DFT results

InAlPAs (Pmm2) by HSE06 → volume 24 A^3/atom
Mg3Hf3Cu3ZnIn2 (Imm2) by PBEsol → volume 18 A^3/atom
BaPd2Al (P63/mmc) by PBEsol → volume 23 A^3/atom
Zr6In3C2As (Cm) by MACE-MPA-0 (machine-learned potential) → volume 20 A^3/atom